First-principles data

Compound; Space group; Case; Functional; Remark; Result
clean Pd(111) surface; -; "surface Pd atom (bonded to H and 9 Pd; level with the adsorbate-free surface's top heavy atom; one of 6 alike) beside reacted SiH3(NiPr2) (split into C6H14NSi (on Pd) and 3 × H (on Pd)), coverage 0.95 per nm²"; r2SCAN on r2SCAN+rVV10 geometries; other products may be lower; "Bader charge of Pd (ground state) -0.02 e; Bader charge of Pd (with the core hole, counting its charge) 0.18 e; range of the initial-state Pd 3d5/2 shifts over the like atoms (highest less lowest) 0.11 eV"
Nb₂N; P3̄1m, no. 162; palladium interstitial migration; DFT-r2SCAN; -; "Bader charge of Pd (at the transition state) -0.96 e; magnetic moment of Pd (at the transition state) 0 μB; relaxation volume (at the transition state) 17.0 Å³; shortest Pd-Nb distance (at the transition state) 2.27 Å; shortest Pd-N distance (at the transition state) 2.74 Å"
Pd atom occupying an Ru site in amorphous Ru₅₀Zr₅₀; -; mean over sites; DFT-r2SCAN; a learned potential made the glass; "Bader charge of Pd -1.34 e; Bader volume of Pd 21.5 Å³; magnetic moment of Pd 0 μB; distance from Pd to its nearest atom 2.72 Å"
IrAl; Pm-3m; Pd migration by the vacancy mechanism, on Ir's site, paired with a vacancy of Ir; DFT-r2SCAN; -; "Bader charge of Pd (in the lowest state) -1.41 e; magnetic moment of Pd (in the lowest state) 0 μB; relaxation volume (in the lowest state) -3.8 Å³; shortest Pd-Al distance (in the lowest state) 2.59 Å; shortest Pd-Ir distance (in the lowest state) 3.00 Å"
interstitial Pd in amorphous Ni₅₅W₄₅; -; relaxed from the largest voids, mean over sites; DFT-r2SCAN; a learned potential made the glass; "Bader charge of Pd (at rest) -0.60 e; Bader volume of Pd (at rest) 15.6 Å³; magnetic moment of Pd (at rest) 0 μB; distance from Pd to its nearest atom (at rest) 2.52 Å"
Ru; P6₃/mmc, no. 194; (0001) cleavage through a layer of substitutional Pd on Ru sites, 3.95 Pd per nm² or 1 per 4 primitive cells of the plane, neutral cell, cut between atomic planes 2.13 Å apart, with Pd on the relaxed surface after cleaving; DFT-r2SCAN; -; "Bader charge of Pd -0.29 e; shortest Pd-Ru distance 2.711 Å; height of Pd above the outermost host atom 0.19 Å"